{"compound": "copper", "space_group": "Fm3̄m", "system": "interstitial N paired with W substituting for Cu, supercell of 108 sites, pair distance 3.15 Å, 3 shared host neighbours, N with 6 neighbouring Cu", "method": "DFT-r2SCAN", "shortest N-Cu interatomic distance [Å]": 1.92}